Simulation summary

compound & symmetry & case & theory & result \\
\hline
Sr$_5$Pb$_3$F & Fmmm, orthorhombic & neutral vacancy on the lead sublattice (9-fold site), supercell of 36 atoms & DFT (LDA) & N(E) within ~0.4 eV of E$_F$ 0.537 states/eV per atom \\
Cs$_2$AuCuSe$_2$ & C2/m, monoclinic & (010) surface plane, d$_{slab}$ = 5.4 Å & DFT-HSE06 & ionization potential 2.9 eV \\